Simulation summary

A Li$_{Be}$ center in Cd$_{3}$BeTe$_{4}$ (space group No. 121) was studied in r2SCAN+rVV10 with HSE06 band edges, where its no. of unpaired e⁻ (charge 0) equals 1 and its no. of unpaired e⁻ (charge -1) equals 0.00.
Within r2SCAN, stannite Cu$_{2}$CdSnS$_{4}$ (space group No. 121) is found to have an E above hull of 6 meV/atom, an atomization energy per atom of 3.52 eV per atom, a volumetric mass density of 4.76 g cm⁻³ and a DFT+SOC formation energy of -0.525 eV per atom. Measurements on Cu2CdSnS4 (I-42m) find a density of 4.766 g/cm³ (tetragonal, X-ray density).
A Nd$_{Mg}$ center in inverse spinel Mg$_{2}$SnO$_{4}$ (space group No. 74) (4e (0, 0.25, 0.64), under optimal growth conditions for forming this defect) was studied in r2SCAN with HSE06 band edges, where its formation energy with the Fermi level at midgap equals 0.51 eV.
Within HSE06, a Rb$_{In}$ center in Cs$_{2}$RbInP$_{2}$ (space group No. 72) is found to have a double donor level (2+/+) above E$_{v}$ of 0.00 eV, a double donor level (2+/+) below E$_{c}$ of 1.55 eV, a transition level (+/−) above E$_{v}$ of 0.54 eV, a transition level (+/−) below E$_{c}$ of 1.01 eV, a double acceptor level (−/2−) above E$_{v}$ of 0.83 eV and a double acceptor level (−/2−) below E$_{c}$ of 0.73 eV.
Within r2SCAN+rVV10, the (111) surface of ZnMn2Te4 (space group Fd-3m) (ending in half a plane of Mn over Zn) is found to have a specific surface energy of 0.57 J m-2.
A Ga$_{Zn}$ center in ZnGaAlO$_{4}$ (space group No. 74) (growth conditions giving the lowest defect formation energy) was studied in r2SCAN with HSE06 band edges, where its formation energy with the Fermi level at midgap equals -1.17 eV.
A V$_{O}$ center in beta-SrAl$_{2}$O$_{4}$ (space group No. 173) (growth environment most conducive to this defect, lattice site 6c (0.09, 0.37, 0.51)) was studied in r2SCAN with HSE06 band edges (remark: further charges may be stable), where its formation energy with the Fermi level at midgap equals -0.47 eV.
Within r2SCAN with HSE06 band edges, a S$_{i}$ center in spinel Y$_{2}$MgS$_{4}$ (growth conditions giving the lowest defect formation energy) is found to have a formation energy with the Fermi level at midgap of 1.18 eV.
Se vacancy in TeSe5 (space group C2) (site 4c at 0.11 0.61 0.34) was studied in r2SCAN+rVV10 with HSE06 band edges (remark: further charges may be stable), where its no. of unpaired e⁻ (charge +2) equals 0.00, its no. of unpaired e⁻ (charge +1) equals 1, its no. of unpaired e⁻ (charge -1) equals 1 and its no. of unpaired e⁻ (charge -2) equals 0.00.
Within r2SCAN, the (100) surface of Ba2ReO5 (space group Pnma) (ending in BaO2 (out of BaReO2) over O, Re (out of BaReO2) and BaO) is found to have a magnetic moment within the atomic spheres of the uppermost Re atoms of 0.08 Bohr magnetons.
Within r2SCAN, a (110)-oriented surface of NaCl-type ZnSe (top layer half a layer of ZnSe, then ZnSe) is found to have a Zn surface-atom displacement along the outward normal, referenced to the slab center of -0.40 angstrom and a Se surface-atom displacement along the outward normal, referenced to the slab center of -0.08 angstrom.
Within r2SCAN with HSE06 band edges, interstitial Er in Er2HfS5 (space group Pnma) is found to have a number of unpaired non-4f electrons (q = +3) of 0.00, a number of unpaired non-4f electrons (q = +2) of 1 and a number of unpaired non-4f electrons (q = +1) of 2.
Within r2SCAN+rVV10 with HSE06 band edges, a Ge$_{P}$ center in fibrous red P (lattice site 2i, frac. coords [0.29, 0.37, 0.33]) is found to have a donor level (+/0) above E$_{v}$ of 0.44 eV, a donor level (+/0) below E$_{c}$ of 1.90 eV, an acceptor level (0/−) above E$_{v}$ of 1.10 eV and an acceptor level (0/−) below E$_{c}$ of 1.25 eV.
A H$_{i}$ center in KAgO (space group No. 139) (growth conditions giving the lowest defect formation energy) was studied in r2SCAN with HSE06 band edges, where its defect formation energy at the valence band maximum (q = +1) equals 0.28 eV and its defect formation energy at the valence band maximum (q = -1) equals 4.84 eV.
Within r2SCAN, a (011)-oriented surface of Fe3C-type Pt$_{3}$Si (top layer Pt, then PtSi) is found to have a specific surface energy of 1.56 J m-2.
A (331)-oriented surface of half-Heusler HfIrSb (space group No. 216) (top layer Sb, then Ir, from the bulk band edges) was studied in r2SCAN, where its E$_{vac}$ − E$_{VBM}$ equals 4.61 eV.
V$_{O}$ migration in ilmenite-type ZnTiO$_{3}$ (space group No. 148) (ion charge: -2, path: the easiest) was studied in r2SCAN on a learned potential's paths, where its migration barrier equals 0.75 eV.
An isolated Si solute atom in Ti$_{7}$TaN$_{8}$ (space group No. 225) was studied in r2SCAN (remark: it replaces Ta; with a chemical potential of -1.56 eV for the replaced atom), where its impurity solution energy relative to its pure element equals 0.64 eV.
A Ni$_{Sn}$ center in Zn$_{2}$Sn$_{2}$As$_{3}$N (space group No. 5) (in equilibrium with the competing phases the host would decompose into) was studied in r2SCAN with HSE06 band edges, where its formation energy with the Fermi level at midgap equals 2.46 eV.
Within r2SCAN, a pair of Al_Ba and Ba_Al antisite defects in alpha-BaAlF$_{5}$ (charge: 0) (remark: ends as another defect, in which an exchanged atom lies far from the site that it was given) is found to have a close anti-site pair energy of 4.45 eV.
A vanadium antisite on the scandium site in scheelite-type ScVO$_{4}$ (space group No. 88) was studied in r2SCAN with HSE06 band edges, where its emission linewidth at 300 K for hole capture by the 0 charge state equals 0.52 eV.
Within HSE06, a (111)-oriented surface of tavorite V(PO$_{4}$)F (top layer OF, then F (out of OF) and PO, from the bulk band edges) is found to have an E$_{vac}$ − E$_{CBM}$ of 7.35 eV.
A (001)-oriented surface of LaPt$_{3}$Ga$_{4}$ (space group No. 123) (top layer half a layer of La, then Pt) was studied in r2SCAN, where its specific surface energy equals 1.31 J m-2.
Within r2SCAN, the Al$_{Y}$–N$_{O}$ center in bixbyite Y$_{2}$O$_{3}$ is found to have a binding energy E$_{b}$ (Al$_{Y}^{0}$ + N$_{O}^{4+}$ ⇌ (Al$_{Y}$–N$_{O}$)$^{4+}$, isolated defects minus complex) of 2.01 eV, a binding energy E$_{b}$ (Al$_{Y}^{0}$ + N$_{O}^{3+}$ ⇌ (Al$_{Y}$–N$_{O}$)$^{3+}$, isolated defects minus complex) of 2.08 eV, a binding energy E$_{b}$ (Al$_{Y}^{0}$ + N$_{O}^{2+}$ ⇌ (Al$_{Y}$–N$_{O}$)$^{2+}$, isolated defects minus complex) of 1.63 eV, a binding energy E$_{b}$ (Al$_{Y}^{0}$ + N$_{O}^{0}$ ⇌ (Al$_{Y}$–N$_{O}$)$^{0}$, isolated defects minus complex) of 0.62 eV and a binding energy E$_{b}$ (Al$_{Y}^{0}$ + N$_{O}^{-}$ ⇌ (Al$_{Y}$–N$_{O}$)$^{-}$, isolated defects minus complex) of 0.27 eV.